| compound | case | method | remark | expansion normal to the domain wall [pm] |
|---|---|---|---|---|
| (31-40) 180° domain wall in wurtzite GaN | IDB* inversion domain boundary, kinks every 3½ unit cells, wall step by motion of these kinks, biaxial strain of +2% normal to the c axis | r²SCAN+rVV10 | this method missed its lab check | 5 |
| (10-10) 180° domain wall in wurtzite ZnS | IDB* model of the zigzag inversion domain boundary, ε_11 = ε_22 = +4% (3 = polar axis) | r²SCAN+rVV10 | this method missed its lab check | 8 |
| (31-40) 180° domain wall in wurtzite BeO | IDB* inversion domain boundary, kinks every 3½ unit cells, wall step by motion of these kinks, biaxial strain of +2% normal to the c axis | r²SCAN+rVV10 | this method missed its lab check | 3 |
| (21-30) 180° domain wall in wurtzite AlN | IDB* domain wall, kink-to-kink distance 2½ cells, elementary step carried by the kinks already present | r²SCAN+rVV10 | this method missed its lab check | 4 |
| the 180° domain wall on (21-30) in wurtzite CdS | an IDB* with a kink every 2½ cells, whose step moves those kinks, at +3% biaxial strain across the polar axis | r²SCAN+rVV10 | this method missed its lab check | 10 |
| (10-10) 180° domain wall in wurtzite CuBr | IDB* model of the zigzag inversion domain boundary, ε_11 = ε_22 = -3% (3 = polar axis) | r²SCAN+rVV10 | this method missed its lab check | -15 |
| (11-20) 180° domain wall in wurtzite ZnO | armchair IDB, -1% biaxial strain in the c-plane | r²SCAN+rVV10 | this method missed its lab check | 9 |
| (11-20) 180° domain wall in wurtzite CdSe | armchair IDB, -3% biaxial strain in the c-plane | r²SCAN+rVV10 | this method missed its lab check | 15 |